According to DD-PBE0 on HSE06 geometries, a substitutional nickel impurity in diamond (carbon) (charge -2, spin 1, about C3v symmetry, nucleus: C with 4 C at 1.54 to 1.55 Å, 2.96 Å from the atom with the most spin, mean of 3 alike) has a ¹³C isotropic hyperfine parameter a<sub>iso</sub> of 3.37 MHz, a ¹³C anisotropic hyperfine parameter b (A∥ = a + 2b) of 0.47 MHz and an integrated spin magnetization in the atom's Voronoi volume of 0.009 electrons. According to DD-PBE0 on HSE06 geometries, F on C's site next to Sc on Si's site in 4H-SiC in P63mc (4H polytype, charge +1, spin 1/2, on the hexagonal site of C and the quasi-cubic site of Si, about Cs symmetry, nucleus: C with 4 Si at 1.87 to 1.89 Å, 4.57 Å from the atom with the most spin) has a ¹³C isotropic hyperfine parameter a<sub>iso</sub> of 14.5 MHz, a ¹³C anisotropic hyperfine parameter b (A∥ = a + 2b) of 1.91 MHz and an integrated spin magnetization in the atom's Voronoi volume of 0.019 electrons.